{"formula": "GeSb2Te4 (GST124)", "sg": "R-3m", "xc": "rev-vdW-DF2", "DOS within ~0.4 eV of EF [states/eV per atom]": 0.472}
{"formula": "KFeF3 (potassium iron(II) fluoride)", "sg": "I4/mcm", "case": "neutral F monovacancy (V_F) (site 2 of 2), supercell of 30 atoms", "xc": "DFT (PBEsol)", "DOS within ~0.4 eV of EF [states/eV per atom]": 0.651, "spin polarisation near the Fermi level [%]": -99.80, "total magnetization of the cell [Bohr magnetons]": 23, "max. atomic spin moment ms [Bohr magnetons]": 3.345}
{"formula": "Mo5B2Si", "sg": "Fmmm", "xc": "DFT-LDA", "DOS within ~0.4 eV of EF [states/eV per atom]": 0.610}
{"formula": "Ga3AlN3P", "sg": "P3m1", "case": "S on the N site (S_N) (next to 1 Al and 3 Ga), 1 out of 12", "xc": "DFT (PBE)", "DOS within ~0.4 eV of EF [states/eV per atom]": 0.086}
{"formula": "Hf2TiVN4 (hafnium titanium vanadium nitride)", "sg": "P2/m", "xc": "DFT (PBE)", "DOS within ~0.4 eV of EF [states/eV per atom]": 0.368, "max. atomic spin moment ms [Bohr magnetons]": 1.175}
{"formula": "BiRuO3 (bismuth ruthenium oxide)", "sg": "R3c", "case": "Pb on the Bi site (Pb_Bi), 1 out of 6", "xc": "r2SCAN meta-GGA", "DOS within ~0.4 eV of EF [states/eV per atom]": 0.654}
{"formula": "CdSn2Te3 (cadmium tin telluride)", "sg": "P-3m1", "xc": "DFT (PBEsol)", "remark": "doubtful", "DOS within ~0.4 eV of EF [states/eV per atom]": 0.215}
{"formula": "Mn2Co2N (manganese cobalt nitride)", "sg": "Cmmm", "case": "O on the N site (O_N), 1 out of 5", "xc": "DFT-LDA", "DOS within ~0.4 eV of EF [states/eV per atom]": 1.002, "spin polarisation near the Fermi level [%]": 14.82, "total magnetization of the cell [Bohr magnetons]": 32.92, "max. atomic spin moment ms [Bohr magnetons]": 2.426}
{"formula": "Sr2ZrRuO6", "sg": "I4/m", "xc": "DFT-LDA", "DOS within ~0.4 eV of EF [states/eV per atom]": 0.362, "spin polarisation near the Fermi level [%]": -38.22, "max. atomic spin moment ms [Bohr magnetons]": 1.250}
{"formula": "Ge3C", "sg": "P3m1", "case": "In on the Ge site (In_Ge) (next to 4 Ge), 1 out of 27", "xc": "DFT (PBE)", "DOS within ~0.4 eV of EF [states/eV per atom]": 0.221}
{"formula": "1T-titanium diselenide", "sg": "P-3m1", "case": "Bi on the Ti site (Bi_Ti), 1 out of 9", "xc": "rVV10", "DOS within ~0.4 eV of EF [states/eV per atom]": 0.344}
{"formula": "SnSi3Ge4", "sg": "P3m1", "case": "Bi on the Ge site (Bi_Ge) (site 2 of 4), 1 out of 16", "xc": "DFT-LDA", "DOS within ~0.4 eV of EF [states/eV per atom]": 0.166}